Computed values

transition-state theory on PBEsol run on lone Zn adatom on the H-terminated diamond(111) surface, one H per top-layer C atom (remark: the same calculation in r2SCAN+rVV10 missed its lab check on barriers; a barrier under about 0.01 eV isn't resolved; the prefactor is assumed, and may be tenfold off; only a scale, as the barrier is under 3 kT) finished: rate per path of hopping in the easiest direction (25 °C) = 5.7e+12 s⁻¹, rate per path of hopping in the easiest direction (100 °C) = 7.3e+12 s⁻¹, rate per path of hopping in the easiest direction (250 °C) = 1e+13 s⁻¹, rate per path of hopping in the easiest direction (400 °C) = 1.4e+13 s⁻¹
transition-state theory on r²SCAN+rVV10 run on Os adatom on Cu(100) (remark: this method missed its lab check on barriers) finished: rate per path of hopping in the easiest direction (25 °C) = 2.3e-05 s⁻¹, rate per path of hopping in the easiest direction (100 °C) = 0.064 s⁻¹, rate per path of hopping in the easiest direction (250 °C) = 550 s⁻¹, rate per path of hopping in the easiest direction (400 °C) = 82000 s⁻¹
transition-state theory on PBEsol with r²SCAN+rVV10's prefactor run on single Nb adatom supported on a MoTe2 monolayer sheet (remark: the same calculation in r2SCAN+rVV10 missed its lab check on barriers; a closer site of lower spin may have been missed; the adatom is metastable, as it's lower once it enters or rearranges the surface) finished: rate per path of hopping in the easiest direction (25 °C) = 79 s⁻¹, rate per path of hopping in the easiest direction (100 °C) = 13000 s⁻¹, rate per path of hopping in the easiest direction (250 °C) = 4.1e+06 s⁻¹, rate per path of hopping in the easiest direction (400 °C) = 1e+08 s⁻¹
transition-state theory on r²SCAN+rVV10 run on a single Co adatom on two layers of pseudomorphic Cu on Ir(111) (remark: not checked against measurements; the added element's arrangement is assumed; only a scale, as the barrier is under 3 kT) finished: rate per path of hopping in the easiest direction (25 °C) = 4.8e+11 s⁻¹, rate per path of hopping in the easiest direction (100 °C) = 7.6e+11 s⁻¹, rate per path of hopping in the easiest direction (250 °C) = 1.3e+12 s⁻¹, rate per path of hopping in the easiest direction (400 °C) = 1.7e+12 s⁻¹
transition-state theory on PBEsol with r²SCAN+rVV10's prefactor run on adsorbed Ta monomer on ML 1T-HfS2 (remark: the same calculation in r2SCAN+rVV10 missed its lab check on barriers) finished: rate per path of hopping in the easiest direction (25 °C) = 2.2e-05 s⁻¹, rate per path of hopping in the easiest direction (100 °C) = 0.064 s⁻¹, rate per path of hopping in the easiest direction (250 °C) = 580 s⁻¹, rate per path of hopping in the easiest direction (400 °C) = 90000 s⁻¹
transition-state theory on RPBE with r²SCAN+rVV10's prefactor run on Hf adatom on Al(100) (remark: the same calculation in r2SCAN+rVV10 missed its lab check on barriers) finished: rate per path of hopping in the easiest direction (25 °C) = 2.1 s⁻¹, rate per path of hopping in the easiest direction (100 °C) = 560 s⁻¹, rate per path of hopping in the easiest direction (250 °C) = 330000 s⁻¹, rate per path of hopping in the easiest direction (400 °C) = 1.1e+07 s⁻¹
transition-state theory on RPBE with r²SCAN+rVV10's prefactor run on Ti/Ta(110) (single adatom, 3% biaxial tensile strain) (remark: not checked against measurements; functionals disagree on its spin) finished: rate per path of hopping in the easiest direction (25 °C) = 7.7e+06 s⁻¹, rate per path of hopping in the easiest direction (100 °C) = 9.8e+07 s⁻¹, rate per path of hopping in the easiest direction (250 °C) = 1.8e+09 s⁻¹, rate per path of hopping in the easiest direction (400 °C) = 8.8e+09 s⁻¹
transition-state theory on PBEsol with r²SCAN+rVV10's prefactor run on a single Cl adatom on Au(111) (remark: the same calculation in r2SCAN+rVV10 missed its lab check on barriers; only a scale, as the barrier is under 3 kT) finished: rate per path of hopping in the easiest direction (25 °C) = 2.3e+11 s⁻¹, rate per path of hopping in the easiest direction (100 °C) = 3.5e+11 s⁻¹, rate per path of hopping in the easiest direction (250 °C) = 5.8e+11 s⁻¹, rate per path of hopping in the easiest direction (400 °C) = 7.6e+11 s⁻¹
transition-state theory on r²SCAN+rVV10 run on a single Si adatom on Mg(0001) (remark: this method missed its lab check on barriers) finished: rate per path of hopping in the easiest direction (25 °C) = 4e+10 s⁻¹, rate per path of hopping in the easiest direction (100 °C) = 1.1e+11 s⁻¹
transition-state theory on HSE06//r²SCAN+rVV10 with r²SCAN+rVV10's prefactor run on a single Ta adatom on monolayer 1T-ZrS2 (remark: the same calculation in r2SCAN+rVV10 missed its lab check on barriers; the program warned about an electronic state; may depend on the cell and k-mesh) finished: rate per path of hopping in the easiest direction (25 °C) = 1.4e-09 s⁻¹, rate per path of hopping in the easiest direction (100 °C) = 2.9e-05 s⁻¹, rate per path of hopping in the easiest direction (250 °C) = 2.4 s⁻¹, rate per path of hopping in the easiest direction (400 °C) = 1300 s⁻¹
transition-state theory on rev-vdW-DF2 with r²SCAN+rVV10's prefactor run on a single Ru adatom on monolayer WS2 under 3% of biaxial tension (remark: the same calculation in r2SCAN+rVV10 missed its lab check on barriers) finished: rate per path of hopping in the easiest direction (25 °C) = 0.00013 s⁻¹, rate per path of hopping in the easiest direction (100 °C) = 0.29 s⁻¹, rate per path of hopping in the easiest direction (250 °C) = 1900 s⁻¹, rate per path of hopping in the easiest direction (400 °C) = 250000 s⁻¹
transition-state theory on HSE06//r²SCAN+rVV10 with r²SCAN+rVV10's prefactor run on single Ge adatom on the clean (0001) surface of α-quartz SiO2, reconstructed into siloxane bridges (remark: the same calculation in r2SCAN+rVV10 missed its lab check on barriers) finished: rate per path of hopping in the easiest direction (25 °C) = 3.9e+10 s⁻¹, rate per path of hopping in the easiest direction (100 °C) = 9e+10 s⁻¹